DFT results

Pt interstitial in a-Ta50Si20N30, relaxed from the largest voids, mean over sites by PBEsol on r²SCAN geometries (remark: the same calculation in r2SCAN missed its lab check; a learned potential made the glass; the glass settled further at some sites; single hops understate the barrier to diffusion) => migration barrier of the lowest-energy single hop, relative to its starting site 1.32 eV, saddle-point energy of the lowest-barrier hop relative to bulk Pt 0.87 eV
Ta interstitial in a-Ta50C25N25, relaxed from the largest voids, mean over sites by RPBE on r²SCAN geometries (remark: the same calculation in r2SCAN missed its lab check; a learned potential made the glass; a lower path may be missing; the glass settled further at some sites; other atoms move most in some hops; single hops understate the barrier to diffusion) => migration barrier of the lowest-energy single hop, relative to its starting site 2.50 eV, saddle-point energy of the lowest-barrier hop relative to bulk Ta 2.30 eV
Ag interstitial in a-W2C, relaxed from the largest voids, mean over sites by RPBE on r²SCAN geometries (remark: the same calculation in r2SCAN missed its lab check; a learned potential made the glass; the glass settled further at some sites; single hops understate the barrier to diffusion) => migration barrier of the lowest-energy single hop, relative to its starting site 2.39 eV, saddle-point energy of the lowest-barrier hop relative to bulk Ag 4.95 eV
an extra Be atom in amorphous Ta36Si14N50, relaxed from the largest voids, mean over sites by PBEsol on r²SCAN geometries (remark: the same calculation in r2SCAN missed its lab check; a learned potential made the glass; some hops end in hardly any well; the glass settled further at some sites; single hops understate the barrier to diffusion) => migration barrier of the lowest-energy single hop, relative to its starting site 0.75 eV, saddle-point energy of the lowest-barrier hop relative to bulk Be 0.09 eV
Rh interstitial in a-Ta50C25N25, relaxed from the largest voids, mean over sites by PBEsol on r²SCAN geometries (remark: the same calculation in r2SCAN missed its lab check; a learned potential made the glass; the glass settled further at some sites; single hops understate the barrier to diffusion) => migration barrier of the lowest-energy single hop, relative to its starting site 1.71 eV, saddle-point energy of the lowest-barrier hop relative to bulk Rh 1.43 eV
an extra Ta atom in amorphous Ta36Si14N50, relaxed from the largest voids, mean over sites by r2SCAN meta-GGA (remark: this method missed its lab check; a learned potential made the glass; the glass settled further at some sites; other atoms move most in some hops; single hops understate the barrier to diffusion) => migration barrier of the lowest-energy single hop, relative to its starting site 2.14 eV, saddle-point energy of the lowest-barrier hop relative to bulk Ta 1.77 eV
an extra Rh atom in amorphous Ni50Zr50, relaxed from the largest voids, mean over sites by r2SCAN meta-GGA (remark: this method missed its lab check; a learned potential made the glass; single hops understate the barrier to diffusion) => migration barrier of the lowest-energy single hop, relative to its starting site 0.86 eV
B interstitial in a-Ta4N5, relaxed from the largest voids, mean over sites by RPBE on r²SCAN geometries (remark: the same calculation in r2SCAN missed its lab check; a learned potential made the glass; the glass settled further at some sites; single hops understate the barrier to diffusion) => migration barrier of the lowest-energy single hop, relative to its starting site 1.26 eV, saddle-point energy of the lowest-barrier hop relative to bulk B 1.66 eV